First-principles data

Compound	Space group	System	Method	Remark	Result
Zr2TiGeO8	Cmm2, no. 35	V_Zr× (site 2 of 2), 24-atom supercell	LAK	-	theoretical gap between filled and empty levels 1.192 eV
Cu6Zn3Sn3S8Se4	Cm, no. 8	-	SG4	-	theoretical gap between filled and empty levels 0.000 eV
Rb4K2Fe2O5	Cm, no. 8	Al_Fe (site 1 of 2), 1/4 substitution	DSH	-	theoretical gap between filled and empty levels 1.566 eV; net spin moment of the cell 3 μB; largest spin moment on one atom 3.751 μB
Pb4Sn3S5Se2	Cm, no. 8	S_Pb× (site 1 of 4), 42-atom supercell	r²SCAN	-	theoretical gap between filled and empty levels 0.000 eV
ordered Sn0.125Ge0.75Si0.125	Pm, no. 6	As_Sn, 1/4 substitution	r²SCAN	-	theoretical gap between filled and empty levels 0.000 eV
SrGeP2O8	C2/m	Si substituting for P, 1 in 8	DD-RSH-CAM	-	theoretical gap between filled and empty levels 5.744 eV; net spin moment of the cell 1 μB; largest spin moment on one atom 0.773 μB
Al2B2P3Sb	R3m, no. 160	P_Al× (3-fold site), 32-atom supercell	SCAN	-	theoretical gap between filled and empty levels 0.000 eV
antifluorite Mg2Ge	Fm-3m	-	PBEsol+SOC	-	theoretical gap between filled and empty levels 0.000 eV
tin disulfide (SnS2)	R-3m, no. 166	vanadium at the Sn position (site 2 of 2), 1/12 substitution	rVV10	doubtful: the moment doesn't fit the electron count, so bands are partly filled on this k-mesh	theoretical gap between filled and empty levels 0.000 eV
YGaAl6N8	P-42m, no. 111	V_N× (next to 3 Al and 1 Ga), 32-atom supercell	HSE	-	theoretical gap between filled and empty levels 0.000 eV; largest spin moment on one atom 0.046 μB
HfTe5	Cmcm	Ta substituting for Hf, 1 in 6	HSE	-	theoretical gap between filled and empty levels 0.000 eV
Ga7AsSb6	Imm2	Sn substituting for Sb (site 3 of 3), 1 in 12	HSE	-	theoretical gap between filled and empty levels 0.000 eV
Pb2CdSnTe4	R3m, no. 160	-	GGA-PBEsol	-	theoretical gap between filled and empty levels 0.107 eV
ScRh3C	Pm-3m, no. 221	-	optB88-vdW	-	theoretical gap between filled and empty levels 0.000 eV
In2Ga4P3Sb3	P3m1, no. 156	V_P× (next to 1 Ga and 3 In), 48-atom supercell	HISS	-	theoretical gap between filled and empty levels 0.000 eV
Pb2Sn2Se3Te	Pmmm	-	HSE	-	theoretical gap between filled and empty levels 0.065 eV
barium titanate (BaTiO3)	C2221, no. 20	H_O (site 5 of 5), 1/18 substitution	DD-RSH-CAM	-	theoretical gap between filled and empty levels 0.000 eV
ZrPdSi	Pnma	-	rev-vdW-DF2	-	theoretical gap between filled and empty levels 0.000 eV
chalcopyrite zinc germanium phosphide	I-42d, no. 122	Nb_Zn, 1/8 substitution	DD-RSH-CAM	-	theoretical gap between filled and empty levels 0.000 eV; largest spin moment on one atom 0.848 μB
In8P3As5	P3m1	-	OFR2	-	theoretical gap between filled and empty levels 0.090 eV
Ca2SnSe4	Cmmm	neutral Se vacancy (4-fold site), 28-atom cell	HSE	-	theoretical gap between filled and empty levels 0.907 eV
MgCoCrS4	Imma, no. 74	-	mTASK	-	theoretical gap between filled and empty levels 0.000 eV
Ba2Sr7	P-31m, no. 162	Sr_Ba×, 27-atom supercell	optPBE-vdW	-	theoretical gap between filled and empty levels 0.000 eV
Hf3Au2Al	Fd-3m, no. 227	V_Al×, 24-atom supercell	r²SCAN+SOC	-	theoretical gap between filled and empty levels 0.000 eV